{"formula": "the aqueous cleavage of the Ge-H bond of GeH(GeH3)2-H (a cluster model of germanium) by HF", "case": "1 further explicit water, etchant at 1 mol/L, direct path with no adduct", "xc": "PBE0-D3(BJ)/SMD//B3LYP-D4", "remark": "this method missed its lab check; the change with temperature is unreliable; ωB97M-V's barriers for Ge and SiGe are far above those from measured etch rates", "log10 of the Eyring rate per bond in s⁻¹ (80 °C, 1 mol/L of etchant)": -13.1}
{"formula": "Ga–As bond cleavage in Ga(OH)2(H2O)-AsH2 (a cluster model of GaAs) by OH⁻ in aqueous solution", "case": "explicit solvation by 4 extra waters, 1 molar etchant, hydrolytic mechanism", "xc": "PBE0-D3(BJ)/SMD//B3LYP-D4", "remark": "this method missed its lab check; the change with temperature is unreliable; rough, as its top isn't a saddle; the metal has fewer neighbors than in many solids, so may react far more easily than its film; the metal may hold too few waters; ωB97M-V's barriers on metals are below measured ones", "log10 of the Eyring rate per bond in s⁻¹ (80 °C, 1 mol/L of etchant)": 0.7}